First-principles data

Compound; System; Theory; Mean static permittivity (at fixed strain); Static permittivity along the long axis a (at fixed strain); Static permittivity along b (at fixed strain); Static permittivity along the polar axis c (at fixed strain)
polar orthorhombic (Pca21) Hf0.5Zr0.5O2 with Lu on 6.25% of the cation sites and Ta on 6.25% of the cation sites; stress-free, one quasi-random Hf14Zr14Lu2Ta2O64 cell; PBEsol; 24.5; 21.6; 27.3; 24.6